At the RPBE ΔSCF on r2SCAN+rVV10 geometries level, an O atom (in C2F3O2; bonded to C, and to 3 Mo of the surface) of reacted CF3COOH (split into C2F3O2 (on Mo) and H (on Mo)) on Mo(110) slab with a p(2×1) array of O adatoms in threefold-coordinated hollows (½ monolayer) (0.89 nm⁻² coverage) (remark: its lab check passed, but had no case like this; other products may be lower) shows an O 1s binding energy (referenced to the Fermi level, calibrated to one measured line) of 532.27 eV.

According to HSE06 ΔSCF on r2SCAN+rVV10 geometries, a surface O atom (bonded to Hf, and to Hf of the adsorbate; 0.3 Å above the adsorbate-free surface's top heavy atom) beside the adsorbed product of the step O-H* + O-Hf(NEt2)3* → (O)2Hf(NEt2)2* + HNEt2 (earlier: Hf(NEt2)4 binds at O-H and loses NEt2 as HNEt2) on hydroxylated monoclinic HfO2(-111), with 2.3 terminal OH and 2.3 bridging OH per nm² (coverage 0.76 per nm²) (remark: its lab check passed, but had no case like this; the product may have lower forms) has an O 1s core ionization energy (relative to the vacuum level of the surface with no adsorbate, calibrated using one experimental peak) of 534.00 eV and an O 1s binding energy shift relative to the substrate peak of -1.20 eV.

At the HSE06 ΔSCF on r2SCAN+rVV10 geometries level, an O atom (in C3H11HfO6Ti; bonded to H and Hf; one of 2 alike) of the adsorbed product of the step Hf-O-H* + Ti(OMe)4 → Hf-O-Ti(OMe)3* + MeOH (earlier: HfCl4 binds at O-H and loses Cl as HCl, then H2O replaces the grafted group's Cl with OH, releasing HCl (three times)) on α-cristobalite SiO2(101) with 4.9 single silanols per nm² (coverage 0.61 per nm²) (remark: its lab check passed, but had no case like this; the product may have lower forms) shows an O 1s core ionization energy (relative to the vacuum level of the surface with no adsorbate, calibrated using one experimental peak) of 537.41 eV and an O 1s binding energy shift relative to the substrate peak of -0.54 eV.

According to PBEsol ΔSCF on r2SCAN+rVV10 geometries, an O atom (in O3Ru; bonded to Ru, and to 2 Ru of the surface) of the adsorbed product of the step RuO4 → RuO3* + O* on clean Ru(0001) (0.99 nm⁻² coverage) (remark: its lab check passed, but had no case like this; the product may have lower forms) has an O 1s binding energy (referenced to the Fermi level, calibrated to one measured line) of 530.21 eV.

According to HSE06 ΔSCF on r2SCAN+rVV10 geometries, a surface O atom (bonded to 2 Al, and to Ti of the adsorbate; level with the adsorbate-free surface's top heavy atom) beside the adsorbed product of the step O-H* + Ti(OiPr)4 → O-Ti(OiPr)3* + iPrOH on hydroxylated α-Al₂O₃(0001) surface with 15.3 bridging OH groups per nm² (0.73 nm⁻² coverage) (remark: its lab check passed, but had no case like this; the product may have lower forms) has an O 1s core ionization energy (relative to the vacuum level of the surface with no adsorbate, calibrated using one experimental peak) of 533.52 eV and an O 1s binding energy shift relative to the substrate peak of -0.64 eV.

At the HSE06 ΔSCF on r2SCAN+rVV10 geometries level, a surface O atom (bonded to H and Si, and to Mo of the adsorbate; donating an H bond to O; level with the adsorbate-free surface's top heavy atom) beside intact adsorbed MoO2Cl2 on silicon (100) surface (2×1) whose dimers each carry one hydrogen atom and one OH group, with all the groups on the same side of the row (0.85 nm⁻² coverage) (remark: its lab check passed, but had no case like this; at best metastable, as a reacted form is lower) shows an O 1s core ionization energy (relative to the vacuum level of the surface with no adsorbate, calibrated using one experimental peak) of 537.31 eV.

At the PBEsol ΔSCF on r2SCAN+rVV10 geometries level, a surface O atom (bonded to Ga, and to Zr of the adsorbate; 0.5 Å below the adsorbate-free surface's top heavy atom) beside the adsorbed product of the step O-Zr(NEtMe)3* + H2O → O-Zr(NEtMe)2(OH)* + HNEtMe (earlier: Zr(NEtMe)4 binds at O-H and loses NEtMe as HNEtMe) on amorphous InGaZnO₄ surface with OH at an areal density of 6.9 nm⁻² (0.86 nm⁻² coverage) (remark: its lab check passed, but had no case like this; one small patch, and a learned potential made the glass; the surface is metastable, as it has a lower form; the product may have lower forms) shows an O 1s core ionization energy (relative to the vacuum level of the surface with no adsorbate, calibrated using one experimental peak) of 534.83 eV and an O 1s binding energy shift relative to the substrate peak of 0.19 eV.

At the HSE06 ΔSCF on r2SCAN+rVV10 geometries level, a surface O atom (bonded to 4 La; 0.7 Å below the adsorbate-free surface's top heavy atom) beside reacted MeOH (split into CH3O (on La) and H (on La and O)) on hexagonal La₂O₃ with a bare (0001) surface (0.83 nm⁻² coverage) (remark: its lab check passed, but had no case like this; other products may be lower; a little less sure, as it converged slowly) shows an O 1s core ionization energy (relative to the vacuum level of the surface with no adsorbate, calibrated using one experimental peak) of 533.07 eV.